Q: What does rev-vdW-DF2 give for an ordered monolayer of the phosphonic acid C18H39O3P (R-PO(OH)2 → RPO3H* + ½ H2, R = octadecyl) on bare ZrN(100) (4.77 molecules per nm², 1 per cell) (remark: this kind of calculation missed its lab check; such tilts were far too large)?
A: The tilt of the tails from the surface normal is 28 degrees.